formula; symmetry; case; theory; result
rhombohedral MgCdGe₂P₄; R3m; (2,2) superlattice; DFT-PBEsol; formation energy 0.0 eV/atom
Mo2Fe3Co2Ni3; Pc; 2 + 2 superlattice; DFT-PBEsol; "density of states within about 0.4 eV of the Fermi level 1.193 states/eV per atom; spin polarisation near the Fermi level -17.23 %; largest spin moment on one atom 2.027 μB"